monoclinic AlInGa2O6 (space group Cm) was studied in SCAN+rVV10, where its mixing energy relative to InGaO3 and AlGaO3 in the Cmc21 structure equals 30.10 meV per atom.